Simulation summary

compound & symmetry & case & method & remark & result \\
\hline
Ga₅P₃Se₃ & Pm & Cl_Se (3-fold site), 1 of 9 replaced & PET-OMAD-S (machine-learned potential) & - & substitutional energy 0.07 eV \\
BiSBr & P2₁/m & ultrathin sheet, number of layers: 3 & HSE06+D3 & - & ionization potential (IP) 6.98 eV \\
ZrCrB & P4/nmm & - & DFT-PBEsol & - & E_form -0.48 eV/atom \\
ZnO & - & Te_Zn, 12.5% Te doping & DFT-PBEsol & - & unit-cell edge length c 5.477 Å; doped-site bond distance d_avg, averaged over the 4 nearest neighbours 2.297 Å; per-atom volume change ΔV/V0 6.669 % \\
A15 PtTi₃ & - & Ga_Ti, 1 of 24 replaced & DFT (r2SCAN) & - & electronic density of states near the Fermi level (within about 0.4 eV) 1.084 states/eV per atom \\
Sc₅Sb₄S & I4/mmm & - & r²SCAN+D3(BJ)-ATM & - & electronic density of states near the Fermi level (within about 0.2 eV) 0.258 states/eV per atom \\
MgP₂ & Pna2₁ & - & RS-DDH & - & computed energy gap 2.11 eV \\
Al₂GaNi₄Y & R-3m & (11-20)-oriented surface, t_film = 6.0 Å & DFT (r2SCAN) & - & electronic density of states near the Fermi level (within about 0.2 eV) 0.591 states/eV per atom \\
DyCu2Si2 & I4/mmm & (100) surface, 5.9 Å film & DFT (r2SCAN) & doubtful: the cell isn't fully relaxed & work function 4.11 eV \\
Ag₃CaSr & Cmcm & (010)-oriented surface, t_film = 13.9 Å & DFT (r2SCAN) & - & work function 2.87 eV \\
Nb2RhCo & P4/mmm & (110) surface, 7.9 Å film & DFT-PBEsol & - & electronic density of states near the Fermi level (within about 0.2 eV) 1.091 states/eV per atom \\
MnTa2F12 & P-1 & sheet, 2 layers & SOGGA & - & ionization potential (IP) 6.84 eV \\
PtY₄Se₂S & P2/m & Hf_Y (next to 2 Pt, 1 S and 3 Se), 1 of 16 replaced & rev-vdW-DF2 & doubtful: it includes the strain energy of another functional's geometry & substitutional energy 1.20 eV \\
AgBSe2 & P-1 & sheet, 1 layer & r²SCAN+rVV10 & - & average electron effective mass 0.56 m₀ \\
NbWHfC₃ & P3m1 & N_C (next to 3 Hf and 3 W), 16.7% N doping & DFT (r2SCAN) & - & electronic density of states near the Fermi level (within about 0.4 eV) 0.320 states/eV per atom \\
Ni & R-3m & (0001)-oriented surface, t_film = 12.0 Å & BEEF-vdW & - & magnetic moment per atom 0.65 μ_B/atom \\
Y2Rh2Zn & C2/c & - & MACE-MPA-0 (machine-learned potential) & - & volume 20.3 Å³/atom \\
Al₄ZnAg₃Ba₂ & P-4m2 & neutral Vac_Zn, 40-atom cell, μi = μi(pure element) & r²SCAN+SOC & - & energy of formation 1.08 eV \\
Ti₂PBi & P6₃/mmc & (11-20)-oriented surface, t_film = 9.1 Å & hybrid DFT (HSE06) & - & work function 4.27 eV \\
Al₅Mn & P6₃22 & - & hybrid DFT (HSE06) & - & electronic density of states near the Fermi level (within about 0.4 eV) 0.235 states/eV per atom \\
AlGaMgO₄ & Imma & - & DFT-PBEsol & - & E_form -2.66 eV/atom \\
RhIr₂ & P4/mmm & (101)-oriented surface, t_film = 10.5 Å & DFT (r2SCAN) & - & γ_surf 2.78 J/m^2 \\
Al₄RhYGe₂ & R-3m & Co_Rh, 1 of 4 replaced & MACE-MPA-0 (machine-learned potential) & - & substitutional energy 0.92 eV \\
Ga₂AuMgBa & Imm2 & (100)-oriented surface, t_film = 11.1 Å & DFT (LDA) & - & electronic density of states near the Fermi level (within about 0.2 eV) 0.678 states/eV per atom \\